crystal & system & method & remark & result \\
\hline
CH₃NCH₂(ads) → CH₃NCH(ads) + H(ads) on Al-terminated γ-TiAl(110) & - & RPBE//rev-vdW-DF2 & not checked against measurements & reaction energy (each species adsorbed separately) -0.34 eV \\
decomposition of adsorbed CCHC(CC)CHCHCC to adsorbed CCHCCHCHCC and adsorbed C2 on the Ru(0001) surface & - & optB88-vdW//rev-vdW-DF2 & not checked against measurements & reaction energy (each species adsorbed separately) 0.16 eV \\
bare surface of amorphous HfO₂ & reaction MoO2Cl2 → MoO2Cl* + Cl* (dissociative adsorption), periodic cell with a 1.19 nm² cross section & r²SCAN+rVV10 & not checked against measurements; one patch of a glass that a learned potential made & reaction energy (from the separated reactants to the product) -2.87 eV; reaction energy (from the separated reactants to the product, at the best site found) -3.81 eV \\
Al₂O₃ glass & reaction Al-O + H2O → Al-OH + H-O of one molecule with one Al-O bond, attack on Al bonded to 5 O, cleaving one typical 1.78 Å bond to O that links 3 Al, at 129° and 136° to that bond & PBE0-D3(BJ) on r²SCAN+rVV10 geometries & the same calculation in r2SCAN+rVV10 missed its lab check on reaction energies; a learned potential made the glass; other bonds change too; the search is unsure in glasses with a metal; the attacked bond doesn't fully break & reaction energy (from the free gas and the empty glass, negative if favourable) 0.37 eV \\
CH₃C(CH₂)CH₃_ads → CH₃C(CH)CH₃_ads + H_ads on silicon-terminated TaSi₂(10-12) & - & optB88-vdW//rev-vdW-DF2 & not checked against measurements & reaction energy (each species adsorbed separately) -0.16 eV \\
the reaction Mo(N(CH3)2)(NH)* → Mo(HN(CH3)2)N* on Mo/N-terminated β-Mo2N(001) & - & RPBE//rev-vdW-DF2 & this method puts whole depositions too far uphill; the program warned about an electronic state & reaction energy (each species adsorbed separately) 0.40 eV \\
*Al(CH₃)₂F → *Al(CH₃)₂ + *F over Rh(211) & - & RPBE//rev-vdW-DF2 & this method puts whole depositions too far uphill & reaction energy (each species adsorbed separately) 0.90 eV \\
decomposition of adsorbed Mo(CO)₃ to adsorbed Mo(CO)₂ and adsorbed CO on the Mo(111) surface & - & optB88-vdW//rev-vdW-DF2 & this method puts whole depositions too far uphill & reaction energy (each species adsorbed separately) 0.08 eV \\
amorphous SiO₂ with 4.1 OH/nm² & reaction Mo(cht)(CO)3 → Mo(cht)(CO)2* + CO (Mo(cht)(CO)3 = tricarbonyl(cycloheptatriene)molybdenum) at a full inhibitor layer of trimethoxy(propyl)silane (bound by Si(nPr)(OMe)3 + H* → SiC5H13O2* + CH4O; 2.8 per nm²), less one molecule per cell,, lateral cell area: 1.45 nm² & ωB97M-V//r²SCAN+rVV10 & not checked against measurements; one patch of a glass that a learned potential made; the slab has a lower form & reaction energy (from the separated reactants to the adsorbed products) 0.03 eV; reaction energy (from the separated reactants to the separated products) 0.36 eV \\
CHNH₂(a) → NH₂(a) + CH(a), CoAl(110), Al/Co termination & - & optB88-vdW//rev-vdW-DF2 & not checked against measurements & reaction energy (each species adsorbed separately) -0.69 eV \\
*NHN → *NH + *N over W(110) & - & r²SCAN+rVV10//rev-vdW-DF2 & not checked against measurements & reaction energy (each species adsorbed separately) -2.51 eV \\
Cu(111): N₂H₄* → 2 NH₂* & - & r²SCAN+rVV10//rev-vdW-DF2 & not checked against measurements & reaction energy (each species adsorbed separately) -1.27 eV \\
SiICH₃* → CH₃* + SiI* on Si-terminated Mo₃Si(110) & - & r²SCAN+rVV10//rev-vdW-DF2 & not checked against measurements & reaction energy (each species adsorbed separately) 0.33 eV \\
SiH₃CH₃(a) → CH₃(a) + SiH₃(a), Ti₅Si₃(0001), Si/Ti termination & - & optB88-vdW//rev-vdW-DF2 & not checked against measurements; the program warned about an electronic state & reaction energy (each species adsorbed separately) -0.57 eV \\
elementary step H₂* → 2H* on Ir(111) with a Si precoverage of 16.5 × 10¹⁴ atoms/cm² & simulation cell of 1.03 nm² in the surface plane & r²SCAN+rVV10//rev-vdW-DF2 & not checked against measurements; the surface itself rearranges; the layer has a lower arrangement that the search missed; the layer is metastable & reaction energy (each species adsorbed separately) -1.40 eV \\
decomposition of SiH₃Cl* to SiH₂Cl* + H* over silicon-terminated tetragonal MoSi₂(112) with preadsorbed oxygen (12.1 atoms/nm²) & simulation cell of 1.24 nm² in the surface plane & RPBE//rev-vdW-DF2 & not checked against measurements; the surface itself rearranges; the layer has a lower arrangement that the search missed; may include a further rebuilding of the surface & reaction energy (each species adsorbed separately) -0.03 eV \\
(2×1) Si(100) with Br on every dimer atom, one each & etch step (*Si)2(*SiBr)SiBr → the surface without it + SiBr2(g) (SiBr2 leaving, with its neighbour's Br), lateral cell area of 1.18 nm² & RPBE//r²SCAN+rVV10 & not checked against measurements & reaction energy (to the separated products, at the best site found) 3.73 eV \\
amorphous TiO₂ with 4.1 OH/nm² & reaction O-H* + MoO2Cl2 → O-MoO2Cl* + HCl at a full inhibitor layer of butanethiol (bound by BuSH + OH* → C4H9S* + H2O; 2.7 per nm²), lateral cell area: 1.46 nm² & ωB97M-V//r²SCAN+rVV10 & not checked against measurements; one patch of a glass that a learned potential made; other bonds change too; the separated products may be too high & reaction energy (from the separated reactants to the separated products) -0.36 eV \\
Al(CH₃CH(CH₂)CH₃)2* dissociation to Al(CH₃CH(CH₂)CH₃)* + CH₃CH(CH₂)CH₃* on the mixed Al/Ni termination of NiAl(110) & - & rev-vdW-DF2 & this method puts whole depositions too far uphill & reaction energy (each species adsorbed separately) 0.37 eV \\
amorphous Si₃N₄ surface terminated with 4.3 NH₂ and 4.3 NH per nm² & etch step (*N)3Si(NH2) + HF(g) + H2O(g) → (*N)3SiF + H2O(g) + NH3(g) (HF replacing NH2, with H2O as the proton's relay), four-coordinate Si site, Si-N = 1.72/1.75/1.77/1.77 Å in the initial state, 1.72 Å bond dissociates, 1.16 nm² periodic cell & RPBE//r²SCAN+rVV10 & not checked against measurements; its edge-sharing tetrahedra may be unusually reactive; one patch of a glass that a learned potential made; one site of one small amorphous model; the surface is metastable, as it has a lower form & reaction energy (from the separated reactants to the separated products) -1.18 eV; reaction energy (from the separated reactants to the adsorbed products, before desorption) -1.41 eV; desorption energy of both gaseous products 0.23 eV \\
OH-terminated a-MoO₃ (4.1 OH/nm²) as a model for molybdenum native oxide & reaction MoO2Br2 → MoO2Br* + Br*, lateral cell area: 1.46 nm² & HSE06-D3(BJ)//r²SCAN+rVV10 & not checked against measurements; one patch of a glass that a learned potential made & reaction energy (from the separated reactants to the adsorbed products) -0.54 eV \\
*SiCl₃N(C(CH₃)(NCH₃))(CH₃) dissociation to *Me-amd + *SiCl₃ on the Ni termination of δ-Ni₂Si(100) (unit cell with b < a < c) & Me-amd: N,N'-dimethylacetamidinate & rev-vdW-DF2 & not checked against measurements; a lower, chelated state may have been missed & reaction energy (each species adsorbed separately) -1.07 eV \\
reaction SiN(CH3)2* + H* → HN(CH3)2* + Si* on Si/Ti-terminated C54-TiSi2(131) (axes a < b < c) & - & r²SCAN+rVV10//rev-vdW-DF2 & not checked against measurements & reaction energy (each species adsorbed separately) -0.22 eV \\
Ni(CH₂CHCH₂)(CH₂CHCH)* → Ni(CH₂CHCH₂)* + CH₂CHCH* on Si-terminated NiSi₂(111) & - & RPBE//rev-vdW-DF2 & this method puts whole depositions too far uphill & reaction energy (each species adsorbed separately) -0.62 eV \\